Computed values

## Ti(OiPr)4 adsorbed on 4H-SiC(0001), with one H on each top Si atom, coverage 0.64 per nm², intact
r2SCAN+rVV10 results
deformation energy of the substrate: 0.01 eV
E$_{def}$(adsorbate): 0.02 eV
adsorbate-surface interaction energy E$_{int}$ at the adsorbed geometry: -0.76 eV
dispersion component of the adsorption energy from the nonlocal correlation functional: -0.63 eV

## SiCl2I adsorbed on Si-terminated PtSi(011) (axes b < a < c)
rev-vdW-DF2 results
net charge of the adsorbed species by Bader analysis: -0.17 e
ΔΦ$_{ads}$ at an area of 1.58 nm² per adsorbate: 0.01 eV
top harmonic vibrational frequency of the adsorbed species: 539 cm-1

## Ru(cyclo[C(CHCH3)CHCHCHCHCH])(chd) adsorbed on Ru(0001), chd: 1,3-cyclohexadiene
optB88-vdW//rev-vdW-DF2 results
remark: the same calculation in rev-vdW-DF2 missed its lab check
ΔE$_{f}$ (vs. Ru(s), CH$_{4}$(g), H$_{2}$(g)): 11.02 eV

## splitting of chemisorbed HCO into adsorbed CO and a hydrogen adatom on Al-terminated RuAl(100)
r2SCAN+rVV10//rev-vdW-DF2 results
remark: not checked against measurements
ΔE of reaction with adsorbates at infinite separation: 0.51 eV

## an isolated pair of neutral Fe and Co atoms, lowest electronic state found, relative to the separate atoms
scalar-relativistic MP2 results
remark: not checked against measurements
two-body interaction energy at 0.6 Å separation: 574.1 eV
two-body interaction energy at 0.7 Å separation: 312.2 eV
two-body interaction energy at 0.9 Å separation: 100.9 eV
two-body interaction energy at 1 Å separation: 55.19 eV
two-body interaction energy at 2 Å separation: -1.265 eV

## rutile stannic oxide [P4$_{2}$/mnm, No. 136], Mn$_\text{Sn}$ center, in its lowest form at each charge
r2SCAN results
remark: the supercell may bias an open shell's anisotropy; not checked against measurements
P$_{min}$ (q = 0), lowest principal value of the elastic dipole tensor P$_{ij}$ (P > 0 for expansion): -14.0 eV
P$_{2}$ (q = 0), elastic dipole tensor eigenvalue with P$_{1}$ ≤ P$_{2}$ ≤ P$_{3}$ (positive for expansion): -11.2 eV
largest principal value of the elastic dipole tensor in charge state 0 (positive for lattice expansion): -9.6 eV

## amorphous InGaZnO4, O atom (bonded to 1 Ga and 2 Zn; 3.35 Å from the defect) at an O vacancy (charge 0; the missing O was bonded to 1 In, 1 Ga and 1 Zn; nearest metals Ga at 1.7 Å, Zn at 1.8 Å, In at 2.4 Å, Zn at 3.2 Å and In at 3.4 Å)
LAK on r2SCAN geometries results
remark: such values missed their lab check; a learned potential made the glass
nuclear quadrupole coupling constant C_Q of ¹⁷O: 5.53 MHz

## α-cristobalite SiO2(101) with 4.9 single silanols per nm², reaction O-H* + HfCp(NMe2)3 → O-Hf(C5H5)(NMe2)2* + HNMe2 (first ligand exchange), 1.63 nm² cell
r2SCAN+rVV10 results
zero-point correction to E$_{a}$ from the adsorbed state: -0.08 eV
zero-point energy correction to the transition-state energy relative to the separated reactants: -0.06 eV
ZPE shift of the initial-state adsorption energy (before reaction): 0.01 eV
ZPE correction to the reaction energy, separated reactants → separated products: 0.02 eV

## amorphous In-Ga-Zn oxide (In:Ga:Zn = 4:2:3), O atom (bonded to 2 Ga and 1 Zn; 3.20 Å from the defect) at interstitial H (charge +1; as a hydroxyl; nearest metals Zn at 2.4 Å, In at 2.5 Å, Zn at 2.6 Å, In at 2.7 Å and Ga at 3.0 Å)
r2SCAN results
remark: such values missed their lab check; a learned potential made the glass
nuclear quadrupole coupling constant C_Q of ¹⁷O: 5.87 MHz
EFG tensor asymmetry: 0.43

## surface reaction CH$_{3}$C(ads) → CH$_{3}$(ads) + C(ads) on Ru/Si-terminated, CsCl-structured RuSi(110)
harmonic transition-state theory on RPBE//rev-vdW-DF2 results
log10(k$_{f}$/s⁻¹) at 200 °C: -6.4
log10(k$_{f}$/s⁻¹) at 300 °C: -3.0
log10(k$_{f}$/s⁻¹) at 400 °C: -0.6
log10 of the reverse rate constant in s⁻¹ at 300 °C, per site at unit coverages: 5.3

## hydrogen interstitial (H_i) in amorphous In-Zn oxide with In:Zn = 1:5, charge -1, as a hydroxyl whose O is bonded to Zn at 2.03 Å, Zn at 2.13 Å, In at 2.19 Å, with the next O 1.69 Å from H
r2SCAN results
remark: a learned potential made the glass; this method's wavenumbers just missed their lab check
O-H stretching mode frequency (harmonic): 2840 cm-1
oxygen–hydrogen bond length: 1.011 angstrom
Bader charge on H: 0.62 e

## first transition state in the aqueous cleavage of the Si-N bond of Si(OPO(OH)2)(OH)2-NHSiH3 (a cluster model of nitride in phosphoric acid) by F⁻, 3 further explicit waters, etchant at 1 mol/L, associative path; at this point: Si-F forms and H transfer
B3LYP-D4/C-PCM results
Si–N_LG distance (LG: leaving group): 1.705 angstrom
imaginary frequency magnitude: 154 cm-1
internuclear distance of the nascent Si–F bond: 2.219 angstrom
angle θ between the incipient bond and the bond to the leaving group (LG): 80 deg

## reaction Rh(acac)(CO)2* → Rh(CH3C(O)CHC(CH2)O)(CO)2* + H* on Rh(111) precovered with 5.1 H per nm², 1.57 nm² cell, acac: acetylacetonate
rev-vdW-DF2 results
remark: this method missed its lab check on clean surfaces' barriers
E$_{TS}$ − E$_{IS}$, with the adsorbed reactant as initial state: 0.35 eV
E$_{TS}$ relative to the gas-phase reactant: -2.82 eV
ΔE$_{TS}$ relative to the clean surface (gas-phase reference for both): 0.11 eV

## isolated Ar⁰–Mn⁰ atom pair, lowest electronic state found, relative to the separate atoms
scalar-relativistic ωB97M-V results
remark: not checked against measurements
two-body interaction energy at 3 Å separation: 0.190 eV
two-body interaction energy at 3.25 Å separation: 0.087 eV
two-body interaction energy at 3.5 Å separation: 0.032 eV

## the gas-phase dissociative ionization e⁻ + Hdmap → (CH3)2NCH2CHCH3⁺ (rearranged) + OH + 2 e⁻, parent molecule: 1-dimethylamino-2-propanol
PBE0-D3(BJ)//ωB97X-D3(BJ) results
thermochemical reaction threshold ΔE(0 K): 8.82 eV

## hydroxylated α-Al2O3(0001), with 15.3 bridging OH per nm², Ga atom (bonded to Cl, and to O of the surface) of intact adsorbed GaCl, coverage 0.73 per nm²
HSE06 ΔSCF on r2SCAN+rVV10 geometries results
remark: not checked against measurements; partly dissociated, with a bond stretched by over 18%
Ga 2p3/2 binding energy shift relative to Ga bonded to Cl in gas-phase GaCl: -3.72 eV